Calculated properties

Calculations on stannite-type copper zinc germanium sulfide with r2SCAN (remark: without LO-TO splitting) yield a highest zone-center phonon of 372 cm-1. Calculations on SnAg5 in R32 with r2SCAN (remark: without LO-TO splitting) yield a highest zone-center phonon of 155 cm-1. With r2SCAN, we obtain for Ca6S5Se in C2/m (at 8 GPa) (remark: without LO-TO splitting) a highest zone-center phonon of 311 cm-1. With PET-OMat-S (machine-learned potential), we obtain for Zn2SnCdTe4 in C2/m (+3% biaxial strain in the (010) plane) (remark: without LO-TO splitting) a highest zone-center phonon of 132 cm-1. With PBEsol+U+D3(BJ)+SOC, we obtain for ordered Mg0.25Zn0.75Se0.5Te0.5 in P3m1 (at 4 GPa) (remark: without LO-TO splitting) a highest zone-center phonon of 350 cm-1. Calculations on Pd3AuW2 in Pmm2 (+2.4% uniaxial strain along [001]) with HSE06 (remark: without LO-TO splitting) yield a highest zone-center phonon of 214 cm-1. With r2SCAN, we obtain for MgNa2SiSe4 in I-42m (on the lattice of Na2CdSiSe4) (remark: without LO-TO splitting) a highest zone-center phonon of 414 cm-1. Calculations on Sr2AsBr in R-3m with WC (remark: without LO-TO splitting) yield a highest zone-center phonon of 160 cm-1. Calculations on CdZnSeTe in P3m1 (-4.5% biaxial strain in the (0001) plane) with HSE06 (remark: without LO-TO splitting) yield a highest zone-center phonon of 232 cm-1. With r2SCAN, we obtain for CrV7 in I4/mmm (-1.5% biaxial strain in the (001) plane) (remark: without LO-TO splitting) a highest zone-center phonon of 293 cm-1. Calculations on NiYB2 in Amm2 (+1.5% uniaxial strain along [100]) with HSEsol (remark: without LO-TO splitting) yield a highest zone-center phonon of 1036 cm-1. Calculations on ordered Cd0.4Zn0.6S0.4Te0.6 in R3m with MACE-MPA-0 (machine-learned potential) (remark: without LO-TO splitting) yield a highest zone-center phonon of 274 cm-1.